cotunnite-type BaH2 | GLLB-SC | calculated Eg (direct): 5.992 eV
orthorhombic Gd2Li2Si3 (space group Cmcm) | PBE+U | cell parameter a: 4.306 Å | cell length b: 18.20 Å | c: 6.737 Å